Computed values

LDA predicts that Cd3MgZn2O6 (P31m) (remark: doubtful: the gap is so narrow that the bands may be inverted) has an orientationally averaged effective hole mass (harmonic average) of 0.255 m0.